With r2SCAN, we obtain for a Ga atom (bonded to 5 O; 3.87 Å from the defect) at an O vacancy (charge 0; the missing O was bonded to 1 In, 1 Ga and 1 Zn; nearest metals In at 1.6 Å, Ga at 1.7 Å, Zn at 2.2 Å, Zn at 3.0 Å and Ga at 3.6 Å) in non-crystalline InGaZnO4 (remark: such values missed their lab check; a learned potential made the glass) a C_Q (e²qQ/h) of ⁷¹Ga of -15.7 MHz and a quadrupolar asymmetry parameter ηQ of 0.31.